[one-shot HSE06 on r2SCAN+rVV10 orbitals and geometries] a free-standing (100) film of 6 cation layers cut from monoclinic (P21/c) ZrO2, with 1 HF taken up on each face per 28 Å² cell (remark: this method missed its lab check; sensitive to the arrangement of H; the k-mesh can miss a band edge): E_vac − E_VBM(bulk) averaged over both surfaces = 8.96 eV